Simulation summary

Al–As bond cleavage in Al(OH)₂(H₂O)-AsH₂ (a cluster model of AlAs) by HBr in aqueous solution, 3 additional explicit water molecules, 1 M preassociated etchant, direct pathway without adduct formation
functional: PBE0-D3(BJ)/SMD//B3LYP-D4
remark: this method missed its lab check; the change with temperature is unreliable; the metal has fewer neighbors than in many solids, so may react far more easily than its film; the metal may hold too few waters; ωB97M-V's barriers on metals are below measured ones
lg(k/s⁻¹) per bond from Eyring theory at 80 °C and c(preassociated etchant) = 1 mol/L: 7.6

reaction in which OH⁻ cleaves the Ge–N bond of GeF₃-NHGe(OH)₃, a model fragment of an oxidised germanium nitride surface, in an aqueous medium, associative attack at 1 molar etchant, with 3 more water molecules included explicitly
functional: PBE0-D3(BJ)/SMD//B3LYP-D4
remark: this method missed its lab check; the change with temperature is unreliable
log10 of the reaction rate per bond in 1/s from the Eyring equation at 80 °C with 1 M etchant: 7.1

Si-C bond scission in Si(OH)F₂-CH₃ (low-k SiCOH cluster model) by aqueous OH⁻ in the presence of N(CH₃)₄⁺, 3 extra explicit H2O, [preassociated etchant] = 1 M, associative mechanism
functional: r2SCAN-D4/SMD//B3LYP-D4
remark: this method missed its lab check; the change with temperature is unreliable
lg(k/s⁻¹) per bond from Eyring theory at 80 °C and c(preassociated etchant) = 1 mol/L: -6.8

the aqueous cleavage of the Si-O bond of Si(GeH3)3-OH (a cluster model of SiGe) by OH⁻, 3 further explicit waters, etchant at 1 mol/L, associative path
functional: LC-ωPBE-D3(BJ)/SMD//B3LYP-D4
remark: this method missed its lab check; the change with temperature is unreliable
log10 of the reaction rate per bond in 1/s from the Eyring equation at 80 °C with 1 M etchant: 3.9

H₂O₂-induced oxidation in water of the Al–As linkage in an AlCl₂(H₂O)–AsH₂ cluster representing AlAs, 3 additional explicit water molecules, 1 M etchant, stepwise oxidation
functional: ωB97M-V/C-PCM//B3LYP-D4
remark: this method missed its lab check; the change with temperature is unreliable; B3LYP-D4 and ωB97M-V disagree, so the saddle may be misplaced; probably too high, as this functional overestimates saddles with a long O-O bond; the metal has fewer neighbors than in many solids, so may react far more easily than its film; the metal may hold too few waters; ωB97M-V's barriers on metals are below measured ones
log10 of the reaction rate per bond in 1/s from the Eyring equation at 80 °C with 1 M etchant: -0.6

the aqueous oxidation of the Si-H bond of Si-H on the dimer of a nine-atom cage cut from Si(100) and capped with H (a cluster model of silicon) by peracetic acid, 3 further explicit waters, etchant at 1 mol/L, one-step oxidation
functional: ωB97M-V/SMD//B3LYP-D4
remark: this method missed its lab check; the change with temperature is unreliable
log10 of the reaction rate per bond in 1/s from the Eyring equation at 80 °C with 1 M etchant: -8.7

the aqueous oxidation of the Si-H bond of Si(SiH3)2(OH)-H (a cluster model of silicon) by H2O2 with HF, 3 further explicit waters, etchant at 1 mol/L, its parts already together, multistep oxidation
functional: r2SCAN-D4/SMD//B3LYP-D4
remark: this method missed its lab check; the change with temperature is unreliable
lg(k/s⁻¹) per bond from Eyring theory at 80 °C and c(preassociated etchant) = 1 mol/L: 2.0

the aqueous cleavage of the Si-O bond of Si(CH2CH2CF3)(CH3)2-OSiH3 (a cluster model of a silylated oxide or low-k film) by OH⁻, 3 further explicit waters, etchant at 1 mol/L, associative path
functional: PBE0-D3(BJ)/SMD//B3LYP-D4
remark: this method missed its lab check; the change with temperature is unreliable
log10 of the reaction rate per bond in 1/s from the Eyring equation at 80 °C with 1 M etchant: -0.4

Ge–Ge bond breaking in Ge(GeH₃)₂(OH)–GeH₃ by F⁻ accompanied by NH₄⁺ in aqueous medium, a molecular model of germanium, 3 additional explicit water molecules, 1 M preassociated etchant, direct pathway without adduct formation
functional: LC-ωPBE-D3(BJ)/SMD//B3LYP-D4
remark: this method missed its lab check; the change with temperature is unreliable; ωB97M-V's barriers for Ge and SiGe are far above those from measured etch rates
lg(k/s⁻¹) per bond from Eyring theory at 80 °C and c(preassociated etchant) = 1 mol/L: -9.8

the aqueous cleavage of the Ge-Ge bond of Ge(GeH3)(OH)2-GeH3 (a cluster model of germanium) by HF2⁻, 4 further explicit waters, etchant at 1 mol/L, associative path
functional: ωB97M-V/C-PCM//B3LYP-D4
remark: this method missed its lab check; the change with temperature is unreliable; ωB97M-V's barriers for Ge and SiGe are far above those from measured etch rates
log10 of the reaction rate per bond in 1/s from the Eyring equation at 80 °C with 1 M etchant: -5.4

aqueous cleavage of the Si-Si bond of SiH-Si at a corner of a ten-atom cage cut from silicon and capped with H, as on a (111) face (a cluster model of silicon) by water (helped by NH3), direct reaction in 1 M etchant without forming an adduct, 3 extra explicit solvent waters
functional: ωB97M-V/C-PCM//B3LYP-D4
remark: this method missed its lab check; the change with temperature is unreliable
log10 of the reaction rate per bond in 1/s from the Eyring equation at 80 °C with 1 M etchant: -2.1

aqueous Si(OH)₃-CH₂SiH₃ + HF reaction (Si-C cleavage, SiC or SiCO cluster model), 6 extra explicit H2O, [etchant] = 1 M, dissociative mechanism
functional: LC-ωPBE-D3(BJ)/SMD//B3LYP-D4
remark: this method missed its lab check; the change with temperature is unreliable
log10 of the reaction rate per bond in 1/s from the Eyring equation at 80 °C with 1 M etchant: -13.3

aqueous cleavage of the Si-B bond of SiF3-BH3⁻ (a cluster model of boron-doped silicon) by HF, associative attack at 1 molar etchant, with 3 more water molecules included explicitly
functional: LC-ωPBE-D3(BJ)/SMD//B3LYP-D4
remark: this method missed its lab check; the change with temperature is unreliable
log10 of the reaction rate per bond in 1/s from the Eyring equation at 80 °C with 1 M etchant: -6.0

H₂O₂-induced oxidation in water of the Ge–Si linkage in a GeF₃–SiH₃ cluster representing SiGe, 3 additional explicit water molecules, 1 M etchant, stepwise oxidation
functional: PBE0-D3(BJ)/SMD//B3LYP-D4
remark: this method missed its lab check; the change with temperature is unreliable; ωB97M-V's barriers for Ge and SiGe are far above those from measured etch rates
log10 of the reaction rate per bond in 1/s from the Eyring equation at 80 °C with 1 M etchant: 5.5

H₂O₂/F⁻ oxidation of the Ge-Ge bond in Ge(OH)₃-GeH₃, a cluster model of germanium, in water, nonconcerted oxidation, 3 additional explicit H₂O, 1 M preformed etchant complex
functional: LC-ωPBE-D3(BJ)/SMD//B3LYP-D4
remark: this method missed its lab check; the change with temperature is unreliable; ωB97M-V's barriers for Ge and SiGe are far above those from measured etch rates
lg(k/s⁻¹) per bond from Eyring theory at 80 °C and c(preassociated etchant) = 1 mol/L: -10.0

aqueous cleavage of the Si-Si bond of Si(OH)3-SiH2PH2 (a cluster model of phosphorus-doped silicon) by F⁻, associative attack at 1 molar etchant, with 3 more water molecules included explicitly
functional: ωB97M-V/C-PCM//B3LYP-D4
remark: this method missed its lab check; the change with temperature is unreliable
log10 of the reaction rate per bond in 1/s from the Eyring equation at 80 °C with 1 M etchant: 6.3

Si–O bond cleavage in Si(OSiH₃)F₂-OSiH₃ (a cluster model of SiO₂) by H₃PO₄ in aqueous solution, associative attack at 1 molar etchant, with 6 more water molecules included explicitly
functional: PBE0-D3(BJ)/SMD//B3LYP-D4
remark: this method missed its lab check; the change with temperature is unreliable
log10 of the reaction rate per bond in 1/s from the Eyring equation at 80 °C with 1 M etchant: 0.7
log10 of the reaction rate per bond in 1/s from the Eyring equation at 160 °C with 1 M etchant: 0.8

oxidation of Si(OH)₃-H at its Si-H bond by HCl-containing aqueous H₂O₂, nonconcerted oxidation, 3 additional explicit H₂O, 1 M preformed etchant complex
functional: r2SCAN-D4/SMD//B3LYP-D4
remark: this method missed its lab check; the change with temperature is unreliable
lg(k/s⁻¹) per bond from Eyring theory at 80 °C and c(preassociated etchant) = 1 mol/L: 1.9

the aqueous oxidation of the Si-Sn bond of SiH2(OH)-SnH3 (a cluster model of SiGeSn) by H2O2, 3 further explicit waters, etchant at 1 mol/L, multistep oxidation
functional: PBE0-D3(BJ)/SMD//B3LYP-D4
remark: this method missed its lab check
log10 of the reaction rate per bond in 1/s from the Eyring equation at 25 °C with 1 M etchant: 0.5

reaction of aqueous HF with SiH(SiH₃)₂-H (a cluster model of silicon) that breaks the Si-H bond, no additional explicit H2O molecules, 1 mol/L etchant, direct route without an adduct
functional: ωB97M-V/C-PCM//B3LYP-D4
remark: this method missed its lab check; the change with temperature is unreliable
log10 of the reaction rate per bond in 1/s from the Eyring equation at 80 °C with 1 M etchant: -13.5

aqueous oxidation of the Si-Si bond of SiH2(NH2)-SiH3 (a cluster model of silicon-rich nitride) by H2O2, 3 additional explicit water molecules, 1 M etchant, stepwise oxidation
functional: DLPNO-CCSD(T)/CBS//B3LYP-D4 plus ωB97M-V/SMD solvation
remark: this method missed its lab check; the change with temperature is unreliable; probably overstates the barrier, as another protonated group would leave first
log10 of the reaction rate per bond in 1/s from the Eyring equation at 80 °C with 1 M etchant: 1.0

Hf-O bond-breaking reaction in aqueous etching of Hf silicate by the F⁻ ion (cluster model HfF₃-OSi(OH)₃), extra explicit waters: 3, etchant: 1 M, path: new group binds to the metal first
functional: ωB97M-V/C-PCM//B3LYP-D4
remark: this method missed its lab check; the change with temperature is unreliable; the metal has fewer neighbors than in many solids, so may react far more easily than its film; the metal may hold too few waters; ωB97M-V's barriers on metals are below measured ones; forms with a further bridge, which can be much lower, were left out
log10 of the reaction rate per bond in 1/s from the Eyring equation at 80 °C with 1 M etchant: 4.9

HO₂⁻(aq) oxidation of the Si–C bond of the SiC or SiCO cluster model Si(OH)₂F–CH₂SiH₃, 3 additional explicit water molecules, 1 M etchant, stepwise oxidation
functional: LC-ωPBE-D3(BJ)/SMD//B3LYP-D4
remark: this method missed its lab check; the change with temperature is unreliable
log10 of the reaction rate per bond in 1/s from the Eyring equation at 80 °C with 1 M etchant: -10.8

the aqueous cleavage of the Si-Ge bond of SiH2F-GeH3 (a cluster model of SiGe) by F⁻, 3 further explicit waters, etchant at 1 mol/L, associative path
functional: PBE0-D3(BJ)/SMD//B3LYP-D4
remark: this method missed its lab check; the change with temperature is unreliable; ωB97M-V's barriers for Ge and SiGe are far above those from measured etch rates
log10 of the reaction rate per bond in 1/s from the Eyring equation at 80 °C with 1 M etchant: 5.4

reaction in which HF cleaves the Hf–N bond of Hf(OH)₃-NHHf(OH)₃, a model fragment of an oxidised hafnium nitride surface, in an aqueous medium, extra explicit waters: 3, etchant: 1 M, path: new group binds to the metal first
functional: PBE0-D3(BJ)/SMD//B3LYP-D4
remark: this method missed its lab check; the change with temperature is unreliable; the metal has fewer neighbors than in many solids, so may react far more easily than its film; the metal may hold too few waters; ωB97M-V's barriers on metals are below measured ones; forms with a further bridge, which can be much lower, were left out
log10 of the reaction rate per bond in 1/s from the Eyring equation at 80 °C with 1 M etchant: 4.2

Si-Br cleavage reaction between the OH⁻ anion and halogen-etched silicon in aqueous media (cluster model: Si(SiH₃)₃-Br), 1 extra explicit H2O, 1 M etchant, direct path, no adduct
functional: DLPNO-CCSD(T)/CBS//B3LYP-D4 plus ωB97M-V/SMD solvation
remark: this method missed its lab check; the change with temperature is unreliable; rough, as its top isn't a saddle; with so few waters the barrier may be far off
log10 of the reaction rate per bond in 1/s from the Eyring equation at 80 °C with 1 M etchant: 6.9

aqueous wet-etch step in which water, with help from NH₃, breaks the Si-C bond of the low-k OSG model Si(OH)₂F-CH₃, associative attack at 1 molar etchant, with 3 more water molecules included explicitly
functional: LC-ωPBE-D3(BJ)/SMD//B3LYP-D4
remark: this method missed its lab check; the change with temperature is unreliable
log10 of the reaction rate per bond in 1/s from the Eyring equation at 80 °C with 1 M etchant: -12.0

aqueous reaction between the OH⁻ anion and Si(OH)₃-F that breaks the Si–F bond, no further explicit solvent waters, etchant at 1 M, associative pathway
functional: LC-ωPBE-D3(BJ)/SMD//B3LYP-D4
remark: this method missed its lab check; the change with temperature is unreliable; with so few waters the barrier may be far off
log10 of the reaction rate per bond in 1/s from the Eyring equation at 80 °C with 1 M etchant: 3.8

scission by HF(aq) with CH3COOH(aq) of the Si–N bond in the Si(NH₂)₂(OH)-NHSiH₃ cluster model of SiN_x, 3 extra explicit H2O, [preassociated etchant] = 1 M, associative mechanism
functional: PBE0-D3(BJ)/SMD//B3LYP-D4
remark: this method missed its lab check; the change with temperature is unreliable; probably overstates the barrier, as another protonated group would leave first; ωB97M-V's Si-N barriers are far below those from measured etch rates
lg(k/s⁻¹) per bond from Eyring theory at 80 °C and c(preassociated etchant) = 1 mol/L: 9.0

splitting of Si(OH)₃-OGe(OH)₃ (model cluster for the oxide of SiGe) at its Si–O bond with H₂F₃⁻ as the etchant in aqueous medium, associative attack at 1 molar etchant, with 3 more water molecules included explicitly
functional: r2SCAN-D4/SMD//B3LYP-D4
remark: this method missed its lab check; the change with temperature is unreliable
log10 of the reaction rate per bond in 1/s from the Eyring equation at 80 °C with 1 M etchant: 6.6

Si(SiH₃)F₂-H + H2O (aqueous Si–H cleavage, NH₃-assisted, Si cluster model), associative attack at 1 molar etchant, with 3 more water molecules included explicitly
functional: ωB97M-V/C-PCM//B3LYP-D4
remark: this method missed its lab check; the change with temperature is unreliable
log10 of the reaction rate per bond in 1/s from the Eyring equation at 80 °C with 1 M etchant: 4.4

H₂O₂-induced oxidation in water of the In–As linkage in an In(OH)₂(H₂O)–AsH₂ cluster representing InAs, 4 additional explicit water molecules, 1 M etchant, stepwise oxidation
functional: PBE0-D3(BJ)/SMD//B3LYP-D4
remark: this method missed its lab check; the change with temperature is unreliable; B3LYP-D4 and ωB97M-V disagree, so the saddle may be misplaced; the metal has fewer neighbors than in many solids, so may react far more easily than its film; the metal may hold too few waters; ωB97M-V's barriers on metals are below measured ones
log10 of the reaction rate per bond in 1/s from the Eyring equation at 80 °C with 1 M etchant: -2.3